rhombohedral Ga4Rh2CoY [#166] by r2SCAN -> Co–Ga nearest-neighbor distance 2.49 Å, Rh–Ga nearest-neighbor distance 2.51 Å, Y–Ga nearest-neighbor distance 2.97 Å
monoclinic CrBr2 (chromous bromide) [#12] by HSE06 -> calculated direct band gap 3.19 eV
monoclinic SnPbTlBr5 [#15] by r2SCAN+rVV10 -> Vzz at the Tl nucleus 9.27 ×10²¹ V/m², EFG asymmetry (Tl) 0.23, Vzz at the Pb nucleus 12.6 ×10²¹ V/m², EFG asymmetry (Pb) 0.60, Vzz at the Sn nucleus -7.42 ×10²¹ V/m², EFG asymmetry (Sn) 0.44
Sr8AuAs5 [I-4] by r2SCAN+rVV10 -> compression modulus 39 GPa
hexagonal KSb4O6I [#191] by r2SCAN -> Vzz at the K nucleus 1.40 ×10²¹ V/m², EFG asymmetry (K) 0.00, magnitude of the K quadrupole coupling constant 2.04 MHz, highest NQR transition frequency for K 1.02 MHz, Vzz at the Sb nucleus -30.6 ×10²¹ V/m², EFG asymmetry (Sb) 0.00
tetragonal Pt3SmB [#99] by r2SCAN -> interband imaginary permittivity ε″ at 3 eV 17, interband imaginary permittivity ε″ at 5 eV 7.2
tetragonal ZnRb2F5 [#123] by r2SCAN -> formation energy per atom -2.55 eV per atom
triclinic Cr2WV6 [#2] by r2SCAN -> magnetization M 0.00 Bohr magnetons per atom
triclinic Nd2MoO10Se2 [#2] by r2SCAN -> shear modulus 38.6 GPa, elastic modulus (E) 98.2 GPa, Poisson ratio 0.27, crystallographic density Dx 5.32 g cm⁻³, bulk modulus 70.4 GPa, universal elastic anisotropy (AU) 0.50
tetragonal Al4GaCu3Ca2 [#115] by r2SCAN (remark: metallic, and in good metals electrons carry most of the heat) -> bulk-to-shear modulus ratio 2.53, compressional wave velocity 5.31 km s⁻¹, transverse sound velocity 2.70 km s⁻¹, average sound velocity 3.03 km s⁻¹, Debye temperature (ΘD) 343 K, minimum lattice contribution to the thermal conductivity 0.86 W m⁻¹ K⁻¹
tetragonal RhCoFe [#107] by r2SCAN -> R at λ = 450 nm 55 %, R at λ = 550 nm 58 %, R at λ = 633 nm 60 %, R at λ = 650 nm 60 %
rhombohedral C8H24O12Si8 [#148] by r2SCAN+rVV10 shifted to the HSE06 gap -> direct optical absorption onset E_onset at 1 μm⁻¹ 7.96 eV, calculated offset of the absorption onset above the band gap 0.52 eV, direct optical absorption onset E_onset at 10 μm⁻¹ 9.18 eV, α_direct at λ = 589 nm 0.00 per μm, ideal solar conversion efficiency of a 0.5 micron thick PV cell without phonon-assisted absorption 0.0 %
C11H14O8 [P21] by r2SCAN+rVV10 -> avg. Bader charge (C) 0.75 e, avg. Bader charge (H) 0.07 e, avg. Bader charge (O) -1.16 e
monoclinic Sn4Ca5 [#12] by r2SCAN -> DOS at the Fermi level 0.34 per eV per atom
Cs2CuF4 [Cmce] by r2SCAN+U -> net magnetization 0.086 T
monoclinic Cu3TeS2 [#12] by r2SCAN -> unscreened Drude ħω_p 2.65 eV, lowest unscreened intraband plasma energy over electric-field directions 2.11 eV, lowest volume plasmon energy Ep 18.10 eV, plasmonic figure of merit −ε′/ε″ at 633 nm 0.22, solar absorptance of an opaque sample 51 %, daylight transmittance of a 10 nm film 52 %
Rb2PuF7 [C2/c] by r2SCAN shifted to the HSE06 gap -> index of refraction at 589 nm for light polarized 14° from the c-axis 1.64, index of refraction along b at a wavelength of 589 nm 1.69, 589 nm refractive index along an indicatrix axis inclined at 50° to a 1.72
La2Sc3Rh2 [C2/m] by r2SCAN -> formation energy per atom -0.55 eV per atom
trigonal Sn2ZrSc3C2 [#156] by r2SCAN -> bandgap calculated with spin–orbit coupling (SOC) 0.00 eV
α-iron tetraphosphide [#14] by r2SCAN -> shear modulus 124 GPa, elastic modulus (E) 289 GPa, Poisson ratio 0.16, crystallographic density Dx 4.15 g cm⁻³, bulk modulus 143 GPa, universal elastic anisotropy (AU) 0.24 [lab value: density 4.133 g/cm³ (monoclinic)]
rhombohedral Ru4Ti3Si [#166] by r2SCAN -> bulk-to-shear modulus ratio 1.86, compressional wave velocity 7.00 km s⁻¹, transverse sound velocity 3.92 km s⁻¹, average sound velocity 4.36 km s⁻¹, Debye temperature (ΘD) 540 K, minimum lattice contribution to the thermal conductivity 1.4 W m⁻¹ K⁻¹
triclinic SnAgK2F8 [#2] by r2SCAN -> Sn–F nearest-neighbor distance 1.95 Å, Ag–F nearest-neighbor distance 2.00 Å, K–F nearest-neighbor distance 2.56 Å
orthorhombic PuKTeCl2 [#63] by r2SCAN+rVV10 -> formation energy per atom -2.03 eV per atom
MgHfRhCu [F-43m] by r2SCAN -> Hf–Rh nearest-neighbor distance 2.75 Å, Mg–Cu nearest-neighbor distance 2.75 Å
delafossite-type copper tantalum nitride by r2SCAN -> avg. Bader vol. (Cu) 14.9 Å3, avg. Bader vol. (Ta) 9.8 Å3, avg. Bader vol. (N) 12.4 Å3
orthorhombic AlCo6Ti5 [#71] by r2SCAN with spin–orbit coupling -> magnetocrystalline anisotropy energy per unit volume 0.020 MJ/m³, magnetocrystalline energy 0.0032 meV per magnetic atom, μ₀H_a 0.14 T, hardness parameter κ 0.44, theoretical limit of the magnetic energy product (BH)_max 24 kJ/m³, spin magnetization 0.36 T
tetragonal Au2MnI4 [#121] by r2SCAN+U+rVV10 -> atomic volume 34.6 A^3/atom
monoclinic AlRh2Ti6 [#12] by r2SCAN -> magnetic moment on the rhodium atom -0.07 μ_B
tetragonal PaMnSi2O8 [#119] by r2SCAN+U -> DOS at EF with SOC 0.12 per eV per atom
rhombohedral Ag6Pd [#166] by r2SCAN -> calculated Eg 0.00 eV
Nb2Fe3Ge [R-3m] by r2SCAN -> calculated Eg 0.00 eV
hexagonal CmHPo [#187] by r2SCAN shifted to the HSE06 gap -> real part of the refractive index at 589 nm with the electric field perpendicular to c 3.61, index of refraction along c at a wavelength of 589 nm 3.83